Computed values

triclinic Ga3InLa4O12 (P-1, #2) by GGA-PBEsol -> theoretical Eg (direct) 3.501 eV
PbCaSn2O6 (P4/mmm) by SCAN+rVV10 -> theoretical Eg (direct) 2.445 eV
monoclinic LuYH2O2S2 (Pm, #6), (001)-plane biaxial strain: +2.4%, cell clamped out of plane by DSH -> theoretical Eg (direct) 5.071 eV, median energy of optical excitations 8.847 eV
trigonal beryllium selenide (BeSe) (P-3m1, #164), cell parameters taken from BeS by r2SCAN+D3(BJ) -> theoretical Eg (direct) 4.675 eV [experimental value: unstrained BeSe (zincblende, F-43m): smallest direct gap = 5.5 eV (direct gap at zone centre)]
monoclinic Sc2Ba2O5 (P2_1/c, #14) by HSE06 hybrid DFT -> theoretical Eg (direct) 4.780 eV, median energy of optical excitations 9.406 eV
rhombohedral Pb4GeS2Se3 (R-3m, #166), -0.5% biaxial strain parallel to (11-20) by HSE06 hybrid DFT -> theoretical Eg (direct) 0.654 eV, strain energy per atom 0.457 meV atom⁻¹, average in-plane normal stress (+ tensile, − compressive) -0.553 GPa
Cd4HgSTe4 (Cm) by r2SCANh -> theoretical Eg (direct) 1.153 eV
Ga4AlPN6 (R3) by r2SCAN+rVV10 -> theoretical Eg (direct) 2.133 eV
rhombohedral Ge2S3H2 (R-3, #148), -1.5% biaxial strain parallel to (0001) by BEEF-vdW -> theoretical Eg (direct) 2.651 eV
arsenopyrite-type iridium dinitride, uniaxial [010] strain of -0.5% by r2SCAN meta-GGA -> theoretical Eg (direct) 1.005 eV
cubic SnNi4SiO8 (F-43m, #216), UUDD spin arrangement by GGA-PBEsol -> theoretical Eg (direct) 0.739 eV
SrGaAlS4 (P4/nbm) by evGW@r2SCAN -> theoretical Eg (direct) 5.290 eV
tetragonal AlZn2LiSe4 (I-4, #82), cell parameters taken from LiCd2AlSe4 by GGA-PBEsol -> theoretical Eg (direct) 1.481 eV
Rb2CdGeSe4 (I-4), +1.5% shear strain between [100] and [001] by HSE06 hybrid DFT -> theoretical Eg (direct) 2.503 eV, mh* (harmonic average over directions) 0.865 mₑ, strain energy per atom 0.251 meV atom⁻¹, σ_shear 0.156 GPa
AlGaNb2O8 (Cm) by r2SCAN meta-GGA -> theoretical Eg (direct) 4.237 eV
rhombohedral Ag2KAsCl6 (R-3, #148) by HSE06 hybrid DFT -> theoretical Eg (direct) 4.290 eV